r²SCAN on HSE06 geometries predicts that a complex of a lanthanum-for-aluminum substitution and an yttrium-for-aluminum substitution (LaAl–YAl) in alpha-alumina (R-3c) (charge +2, spin 1, about C1 symmetry, nucleus: O with 3 Al at 1.86 to 1.92 Å, 1 O at 2.11 Å and 1 La at 2.24 Å, 2.11 Å from the atom with the most spin) has a ¹⁷O NQCC of -4.17 MHz and a N↑ − N↓ in the atom's Voronoi cell of 0.309 electrons. r²SCAN on HSE06 geometries gives a manganese-for-hafnium substitution (MnHf) in HZO (HfZrO4) (Pc) (polar orthorhombic phase, Hf and Zr in alternate (001) planes, charge -1, spin 2, about C1 symmetry, nucleus: O with 2 Zr at 2.07 to 2.17 Å, 1 Hf at 2.15 Å and 1 Mn at 2.44 Å, 2.44 Å from the atom with the most spin) a ¹⁷O NQCC of -1.63 MHz and a N↑ − N↓ in the atom's Voronoi cell of 0.041 electrons. r²SCAN on HSE06 geometries predicts that a complex of a nitrogen-for-oxygen substitution and a tin-for-hafnium substitution (NO–SnHf) in monoclinic hafnium oxide (charge 0, spin 1/2, on the O site with 3 Hf at a mean 2.08 Å, about C1 symmetry, nucleus: O with 3 Hf at 2.04 to 2.15 Å, 2.75 Å from the atom with the most spin) (remark: this charge is never the stable one) has a ¹⁷O NQCC of 0.85 MHz and a N↑ − N↓ in the atom's Voronoi cell of 0.041 electrons. r²SCAN on HSE06 geometries gives a complex of a carbon-for-oxygen substitution and a nitrogen-for-oxygen substitution (CO–NO) in baddeleyite (zirconia) (charge +2, spin 1/2, on the O site with 3 Zr at a mean 2.09 Å and the O site with 3 Zr at a mean 2.09 Å, about C1 symmetry, nucleus: O with 4 Zr at 2.09 to 2.32 Å, 4.09 Å from the atom with the most spin) a ¹⁷O NQCC of 0.73 MHz and a N↑ − N↓ in the atom's Voronoi cell of 0.021 electrons. r²SCAN on HSE06 geometries gives a palladium-for-gallium substitution (PdGa) in monoclinic gallium oxide (charge -1, spin 1, on the Ga site with 6 O at a mean 2.00 Å, about Cs symmetry, nucleus: O with 2 Ga at 1.79 Å and 1 Pd at 2.12 Å, 2.12 Å from the atom with the most spin) a ¹⁷O NQCC of 6.56 MHz and a N↑ − N↓ in the atom's Voronoi cell of 0.075 electrons. r²SCAN on HSE06 geometries predicts that a complex of a phosphorus-for-silicon substitution and the silicon vacancy (PSi–VSi) in hafnon (hafnium silicate) (charge 0, spin 1/2, about C1 symmetry, nucleus: O with 1 O at 1.31 Å and 2 Hf at 2.18 to 2.29 Å, 1.31 Å from the atom with the most spin) has a ¹⁷O NQCC of -13.9 MHz and a N↑ − N↓ in the atom's Voronoi cell of 0.267 electrons.